First-principles data

| Compound | Space group | Functional | Net moment [μB per atom] |
|---|---|---|---|
| BaNi(SeO4)2 | R-3 | r²SCAN+U | 0.17 |